Simulation summary

a free-standing (100) film of 12 cation layers cut from polar orthorhombic (Pca21) Hf0.5Zr0.5O2, polar axis c, Hf and Zr in alternate planes, bare; r2SCAN+rVV10 (remark: not checked against measurements); layer-averaged bond length for cation layer 1 (layer 1 at the positive polar face) 2.053 Å; layer-averaged bond length for cation layer 2 (layer 1 at the positive polar face) 2.116 Å; layer-averaged bond length for cation layer 3 (layer 1 at the positive polar face) 2.132 Å; layer-averaged bond length for cation layer 4 (layer 1 at the positive polar face) 2.137 Å; layer-averaged bond length for cation layer 5 (layer 1 at the positive polar face) 2.138 Å; layer-averaged bond length for cation layer 6 (layer 1 at the positive polar face) 2.139 Å
reactant complex of the gas-phase oxidative addition NbCp(CO)3 + NH3 → NbH(NH2)Cp(CO)3, multiplicity = 1; ωB97X-D3(BJ); r(N–H) of the scissile bond 1.01 Å; Mayer bond order of the reaction's scissile N–H bond 0.96; separation of the niobium and nitrogen atoms between which the reaction forms a bond 2.37 Å; MBO of the Nb–N bond that forms in the reaction 0.42; separation of the niobium and hydrogen atoms between which the reaction forms a bond 2.86 Å; MBO of the Nb–H bond that forms in the reaction 0.00